DFT results

Compound, Space group, System, Functional, net magnetic moment μ [Bohr magnetons per atom]
Ni2UB2C, I4/mmm, +0.75% [110] uniaxial strain, PBEsol, 0.00
TiNa2In3O6, C2/m, -, PBEsol, 0.09
CrInFCl2, P4/mmm, all spins aligned parallel, r²SCAN, 0.80
MnCd3Te4, R3m, ferromagnetic configuration, TASK, 0.62
ZrNi8, I4/mmm, spins alternating (001) planes, PBEsol, 0.00
Ga4Ni4Ru3FeMn4, P-43m, +1.5% [111] uniaxial strain, r2SCAN+rVV10, 1.03
BaCoSeSO8, Cm, spins up-up-down, PBEsol, 0.08
full-Heusler GaCo2Zr, Fm-3m, -, r²SCAN, 0.25
AuFe2CrN, P4/mmm, -, PBEsol, 1.21
TiPd6Ge6, P6/mmm, -, r2SCAN+rVV10, 0.10
AuRuF6, R-3m, -, HSE06, 0.38
MnZnY2O6, C2/m, ferromagnetic configuration, PBEsol, 0.30